Computed values

We ran transition-state theory on r2SCAN+rVV10 on the reaction Mo(CO)6 → Mo(CO)5* + CO* at a full inhibitor layer of ethanethiol (bound by EtSH → C2H5S* + ½ H2; 5.9 per nm²), less one molecule per cell, on bare Mo(110) surface (1.54 nm² cell, gas at 10 Pa) (remark: not checked against measurements; from a constrained structure, not a true saddle; the inhibitors move aside, over an unknown barrier; the top may be a constrained point on the way into the layer; with estimated vibrations) and found that its log10 of the prefactor of the reaction from the adsorbed state in s⁻¹ at 250 °C is 10.8 and its log10 of the rate constant from the adsorbed state in s⁻¹ at 250 °C is -2.3.
We ran scalar-relativistic r2SCAN on a single gas-phase pair of neutral H and Mn atoms (lowest electronic state found, positive if the Mn end is positive) and found that its μ at 0.25 Å separation is 0.73 D, its μ at 0.3 Å separation is 0.81 D, its μ at 0.35 Å separation is 0.89 D, its μ at 0.4 Å separation is 0.98 D, its μ at 0.45 Å separation is 1.07 D and its μ at 0.5 Å separation is 1.16 D.
We ran r2SCAN ΔSCF on r2SCAN+rVV10 geometries on a surface Al atom (bonded to 3 O, and to Cl of the adsorbate; 0.4 Å above the adsorbate-free surface's top heavy atom) beside intact adsorbed AlMe2Cl on pristine α-Al2O3(0001) (coverage 0.73 per nm²) (remark: its lab check passed, but had no case like this) and found that its XPS chemical shift of Al 2p3/2 from the substrate component is 0.39 eV, its initial-state contribution to the Al 2p3/2 core-level shift relative to the substrate peak is 0.10 eV and its core-hole screening contribution to the Al 2p3/2 BE shift relative to the substrate signal is 0.29 eV.
We ran LAK on r2SCAN geometries on an In atom (neighbours O at 2.07, 2.13, 2.17, 2.19 and 2.22 Å; nearest metal Zn at 3.06 Å; 4.19 Å from the defect) at an O vacancy (charge +1; the missing O was bonded to 1 In and 3 Zn; nearest metals Zn at 2.0 Å, In at 2.1 Å, Zn at 2.2 Å, Zn at 2.5 Å and Zn at 3.4 Å) in InGaZnO4 with an amorphous structure (remark: a learned potential made the glass; it may ionize in a larger cell; this form is never the stable one in HSE06) and found that its s-orbital spin population in the atom's PAW sphere is 0.003 electrons, its p spin population ρp inside the atom's PAW sphere is 0.000 electrons and its d-projected spin population within the atomic PAW sphere is 0.000 electrons.
We ran RPBE on the (331) TB in C54 TiSi2 (with a the shortest axis and c the longest) (remark: not checked against measurements) and found that its σGB (grain boundary energy) is 0.897 J m-2.
When the reaction CrO2Cl2(g) + e⁻ → CrOCl2⁻(g) + O(g) is calculated with CCSD(T)//ωB97X-D3(BJ) (remark: not checked against measurements; a large triples correction), the thermochemical threshold Eth(0 K) is 1.70 eV.
We ran rev-vdW-DF2 on SiMe3Cl adsorbed on bare CoSi2(111), ending in a Si-Co-Si trilayer (coverage 0.91 per nm², intact) (remark: not checked against measurements) and found that its adsorbate binding energy Eb (more negative = stronger binding) is -0.40 eV.
When the Ru(CH3C(CH)CHC(CH2)CH3) fragment adsorbed on the (0001) surface of ruthenium is calculated with rev-vdW-DF2 (remark: this method missed its lab check), the formation energy referenced to solid Ru and gas-phase CH4 and H2 is 5.89 eV.
We ran GGA-PBEsol on wurtzite ZnO with Mg on 66.7% of the cation sites ((0001) film at -1% biaxial strain, one quasi-random Mg32Zn16O48 cell) (remark: the same calculation in r2SCAN+rVV10 missed its lab check) and found that its ε∞,⊥ is 3.47 and its εzz^∞ (z ∥ c) is 3.56.
We ran r²SCAN on F on O's site in amorphous In-Ga-Zn oxide (In:Ga:Zn = 2:1:3) (charge -1, as a fluoride ion, with two electrons trapped near it, with F bonded to Zn at 1.93 Å, Zn at 2.05 Å, In at 2.27 Å) (remark: a learned potential made the glass; in a larger cell the conduction band may take its electrons) and found that its harmonic wavenumber of the highest localised defect vibration (host immobilised) is 452 1/cm and its Bader charge of that F is -0.79 e.
When an O atom (bonded to 2 In and 2 Zn; to 3 In and 2 Zn without the defect; 3.24 Å from the defect) at an O vacancy holding one H (charge +1; as H on metal; the missing O was bonded to 3 In; nearest metals In at 1.8 Å, In at 2.1 Å, In at 3.5 Å, In at 3.6 Å and In at 3.6 Å) in amorphous indium-zinc oxide (2:1 In:Zn) is calculated with r²SCAN (remark: not checked against measurements; a learned potential made the glass; includes a lasting rearrangement of the glass; without the cell's charged background, about 0.2 eV higher per unit of positive charge; with the core hole its sign may differ), the initial-state contribution to the O 1s binding energy shift from the average over O atoms in the defect-free film is 0.00 eV and the initial-state O 1s core-level shift (CLS) from the same atom's binding energy in the pristine structure is 0.25 eV.
When a free-standing (001) slab of tetragonal (P42/nmc) ZrO2 with 6 cation layers (indexed on a 3.6 × 3.6 × 5.2 Å cell, with 2 H2O taken up on each face per 26 Å² cell) is calculated with r2SCAN on r2SCAN+rVV10 geometries (remark: not checked against measurements; the film left that phase as it relaxed, and what it became depends on the search; sensitive to the arrangement of H), the vacuum-level difference ΔE_vac between the two sides (absolute value) is 0.00 eV.
When Mn diffusion by exchange with a vacancy in NTi (Fm-3m) (on N's site, paired with a vacancy of N) is calculated with PBEsol on r2SCAN geometries (remark: the same calculation in r2SCAN missed its lab check), the Q at fixed vacancy concentration is 2.22 eV.
We ran ωB97M-V//r2SCAN+rVV10 with a CCSD(T) cluster correction on the reaction SiH3CH3(g) → SiH2CH3* + H* (dissociative adsorption; SiH2CH3 goes to the Ge atom and H to the Si atom) at the two atoms of one dimer (bare Si and bare Ge) on otherwise H-covered Si(001) with a (2×1) reconstruction (2.36 nm² cell) (remark: r2SCAN+rVV10 missed its lab check on barriers) and found that its Ea from the adsorbed state is 0.41 eV, its ETS relative to separated reactants is -0.10 eV and its reverse activation barrier Ea(rev) is 2.18 eV.
When formation of the SiH3⁺ fragment ion via e⁻ + Zn(SiH3) → Zn + SiH3⁺ + 2e⁻ in the gas phase is calculated with B2GP-PLYP-D3(BJ)//ωB97X-D3(BJ) (remark: not checked against measurements), the thermochemical threshold Eth(0 K) is 8.61 eV.
When w-Al0.917Ga0.083N with a 180° domain wall on (11-20) (the armchair inversion boundary, one random arrangement of 240 sites) is calculated with r2SCAN on r2SCAN+rVV10 geometries (remark: not checked against measurements), the DW energy is 291 mJ/m² and the mean barrier for sideways motion of the flat domain wall by one step is 316 mJ/m².
When the gas-phase ligand exchange SiCl4 + Al(CH3)3 → SiCl3CH3 + Al(CH3)2Cl is calculated with PW6B95-D3(BJ)//ωB97X-D3(BJ) (remark: not checked against measurements), the enthalpy of activation at 298 K (singlet pathway, from separated reactants) is 63.9 kJ mol⁻¹.
When O_i in a-In-Ga-Zn-O (In:Ga:Zn = 1:1:2) (at a site where it rests at charge 0 as a peroxide ion, with O bonded to Ga at 2.14 Å, Zn at 2.16 Å, In at 2.22 Å, and O bonded to Ga at 1.91 Å, Zn at 2.10 Å, Zn at 2.11 Å) is calculated with r²SCAN (remark: a learned potential made the glass; not checked against measurements, and a related check on crystals missed; a single hole may be bound too weakly; one site in one model), the Ec − ε(0/−1) is 0.50 eV, the Ec − ε(−1/−2) is 0.82 eV, the ε(0/−1) − Ev is 0.78 eV and the ε(−1/−2) − Ev is 0.47 eV.
We ran r2SCAN+rVV10 on SF4/a-HfO2 with 6.7 surface OH groups per nm² (coverage 0.84 per nm², intact) (remark: one small patch, and a learned potential made the glass) and found that its surface distortion energy is 0.27 eV, its adsorbate deformation energy is 0.31 eV, its adsorbate-slab interaction energy, excluding deformation energies is -1.64 eV, its Ec^nl contribution to E_ads is -0.44 eV, its zero-point vibrational energy difference upon adsorption is 0.02 eV and its maximum adsorbate vibrational wavenumber (harmonic approximation) is 809 1/cm.
We ran scalar-relativistic CCSD(T) on a single gas-phase pair of neutral Cl and Bi atoms (lowest electronic state found, head-on collision, by centre-of-mass energy) (remark: not checked against measurements; lacks spin-orbit coupling, which matters here) and found that its minimum interatomic separation R_min in a collision at 1 eV is 1.912 Å, its minimum interatomic separation R_min in a collision at 3 eV is 1.833 Å, its minimum interatomic separation R_min in a collision at 10 eV is 1.665 Å, its minimum interatomic separation R_min in a collision at 30 eV is 1.442 Å and its minimum interatomic separation R_min in a collision at 100 eV is 1.146 Å.
We ran scalar-relativistic PBE0 on a single gas-phase pair of neutral Be and Cr atoms (lowest electronic state found, head-on collision, by centre-of-mass energy) (remark: not checked against measurements) and found that its minimum interatomic separation R_min in a collision at 1 eV is 1.756 Å, its minimum interatomic separation R_min in a collision at 3 eV is 1.542 Å, its minimum interatomic separation R_min in a collision at 10 eV is 1.176 Å, its minimum interatomic separation R_min in a collision at 30 eV is 0.899 Å, its minimum interatomic separation R_min in a collision at 100 eV is 0.668 Å and its minimum interatomic separation R_min in a collision at 300 eV is 0.4617 Å.
We ran HSE06 on r2SCAN geometries on an O atom (bonded to 3 Ga; 2.72 Å from the defect) at an O vacancy holding two H (charge 0; as two H on metals; the missing O was bonded to 2 Ga and 1 Zn; nearest metals Ga at 1.7 Å, Zn at 2.0 Å, Ga at 2.0 Å, Ga at 3.1 Å and In at 3.4 Å) in amorphous In-Ga-Zn-O (In:Ga:Zn = 1:3:2) (remark: such values missed their lab check; a learned potential made the glass) and found that its ¹⁷O C_Q is 5.81 MHz.
When the reaction O-H* + O-GaMe2* → (O)2GaMe* + CH4 (later ligand exchange; following O-H* + GaMe3 → O-GaMe2* + CH4; the grafted Ga is bonded to one O and one OH of the surface) on amorphous SiO2 with 4.1 OH/nm² (1.45 nm² cell) is calculated with ωB97M-V//r2SCAN+rVV10 (remark: r2SCAN+rVV10 missed its lab check on barriers; one patch of a glass that a learned potential made), the energy barrier is 1.42 eV and the barrier for the back reaction of the adsorbed products is 1.62 eV.
When a Ge atom (in Cl3Ge; bonded to 3 Cl, and to Ni of the surface) of reacted GeCl4 (split into Cl3Ge (on Al and Ni) and Cl (on Al and Ni)) on clean NiAl(110) slab (coverage 1.08 per nm²) is calculated with r2SCAN on r2SCAN+rVV10 geometries (remark: other products may be lower), the Q_Bader of Ge (ground state) is 1.16 e, the Bader atomic charge q(Ge) in the core-hole final state, hole charge counted is 1.07 e and the gain in QTAIM electron population of the adsorbate due to the core hole (exaggerates the charge transfer) is 0.91.